orthorhombic CaFeCrO₄ (Imma, orthorhombic) | PBE | D_calc: 4.27 g/cm3 | E_hull (compound itself excluded from the hull): 101 meV atom⁻¹ | E_coh: 5.31 eV atom⁻¹
cubic YPtB (P2₁3, cubic) | PBE | D_calc: 9.76 g/cm3 | E_hull (compound itself excluded from the hull): 108 meV atom⁻¹ | E_coh: 6.19 eV atom⁻¹ | density of states at the Fermi level: 0.36 per eV per atom
monoclinic Cr₃O₅ (C2/c, monoclinic) | r2SCAN | D_calc: 5.15 g/cm3 | E_hull (compound itself excluded from the hull): 24 meV atom⁻¹ | E_coh: 5.40 eV atom⁻¹ | density of states at the Fermi level: 0.16 per eV per atom
rhombohedral La₂Zn₉Al₈ (R3̄m, rhombohedral) | r2SCAN | D_calc: 5.50 g/cm3 | E_coh: 2.84 eV atom⁻¹ | density of states at the Fermi level: 0.414 per eV per atom
tetragonal Mn₃GeN₄ (I4̄2m, tetragonal) | r2SCAN | D_calc: 5.32 g/cm3 | E_hull (compound itself excluded from the hull): 108 meV atom⁻¹ | E_coh: 4.48 eV atom⁻¹ | density of states at the Fermi level: 0.25 per eV per atom
gamma-CuBr (F-43m) | r2SCAN+rVV10 | D_calc: 5.38 g/cm3 | E_hull (compound itself excluded from the hull): 52 meV atom⁻¹ | E_coh: 3.11 eV atom⁻¹; vs measured: density 5.05 g/cm³, cohesive energy 133 kcal/mol
rhombohedral Li₅Zr₄N₇ (R3m, rhombohedral) | r2SCAN | D_calc: 4.69 g/cm3 | density of states at the Fermi level: 0.09 per eV per atom
orthorhombic Cs₂TeSe₄ (Cmcm, orthorhombic) | r2SCAN | D_calc: 4.60 g/cm3 | E_hull (compound itself excluded from the hull): -5 meV atom⁻¹ | E_coh: 2.73 eV atom⁻¹
cubic cesium arsenide (Cs₃As) (Fm3̄m, cubic) | r2SCAN | D_calc: 4.54 g/cm3 | E_hull (compound itself excluded from the hull): 27 meV atom⁻¹ | E_coh: 1.62 eV atom⁻¹
tetragonal Cs₄AgBi (I4₁/amd, tetragonal) | PBE | D_calc: 3.58 g/cm3 | E_hull (compound itself excluded from the hull): 21 meV atom⁻¹ | E_coh: 1.53 eV atom⁻¹
trigonal KNb₆Se₈ (P3̄, trigonal) | r2SCAN | D_calc: 6.51 g/cm3 | E_hull (compound itself excluded from the hull): -2 meV atom⁻¹ | E_coh: 5.06 eV atom⁻¹ | density of states at the Fermi level: 0.15 per eV per atom
MnV2F6 (P42/mnm) | r2SCAN+U | D_calc: 3.92 g/cm3 | E_hull (compound itself excluded from the hull): 2 meV atom⁻¹
Ba2BiAcO6 (C2/m) | r2SCAN | D_calc: 7.57 g/cm3 | E_hull (compound itself excluded from the hull): -42 meV atom⁻¹ | E_coh: 5.25 eV atom⁻¹
monoclinic RbNaMgO₂ (C2/c, monoclinic) | r2SCAN | D_calc: 3.46 g/cm3 | E_hull (compound itself excluded from the hull): -8 meV atom⁻¹ | E_coh: 3.77 eV atom⁻¹
orthorhombic Mn₃FeSiAs (Pmm2, orthorhombic) | r2SCAN | D_calc: 6.31 g/cm3 | E_hull (compound itself excluded from the hull): 57 meV atom⁻¹ | E_coh: 3.95 eV atom⁻¹ | density of states at the Fermi level: 0.44 per eV per atom
monoclinic Fe₂IrTcO₈ (P2, monoclinic) | r2SCAN | D_calc: 7.12 g/cm3 | E_hull (compound itself excluded from the hull): 57 meV atom⁻¹ | E_coh: 5.17 eV atom⁻¹ | density of states at the Fermi level: 0.19 per eV per atom
orthorhombic CaMn₂PtO₆ (Cmmm, orthorhombic) | r2SCAN+U | D_calc: 6.72 g/cm3 | density of states at the Fermi level: 0.177 per eV per atom
tetragonal LaOs₂Al₂ (I4/mmm, tetragonal) | r2SCAN | D_calc: 9.88 g/cm3 | E_coh: 5.72 eV atom⁻¹ | density of states at the Fermi level: 0.846 per eV per atom
hexagonal Zr₅Ga₄ (P6₃/mcm, hexagonal) | r2SCAN | D_calc: 6.99 g/cm3 | E_hull (compound itself excluded from the hull): 47 meV atom⁻¹ | E_coh: 5.04 eV atom⁻¹ | density of states at the Fermi level: 0.95 per eV per atom
cubic NaBa₄Sb₃O₁₂ (Im3̄m, cubic) | r2SCAN | D_calc: 6.56 g/cm3 | E_hull (compound itself excluded from the hull): -49 meV atom⁻¹ | E_coh: 4.92 eV atom⁻¹; vs measured: density 6.65 g/cm³ (cubic)
tetragonal LaFe₂P₂ (I4/mmm, tetragonal) | r2SCAN+rVV10 | D_calc: 6.22 g/cm3 | E_hull (compound itself excluded from the hull): 6 meV atom⁻¹ | E_coh: 5.16 eV atom⁻¹ | density of states at the Fermi level: 0.43 per eV per atom
orthorhombic ThGeF₈ (Cmcm, orthorhombic) | r2SCAN+rVV10 | D_calc: 5.60 g/cm3 | E_hull (compound itself excluded from the hull): -28 meV atom⁻¹ | E_coh: 5.29 eV atom⁻¹
monoclinic Tb₄Nb₂O₁₁ (Cm, monoclinic) | PBE | D_calc: 7.43 g/cm3 | E_hull (compound itself excluded from the hull): 46 meV atom⁻¹
monoclinic RbYSc₂Se₅ (P2₁/m, monoclinic) | r2SCAN+rVV10 | D_calc: 4.47 g/cm3 | E_coh: 5.01 eV atom⁻¹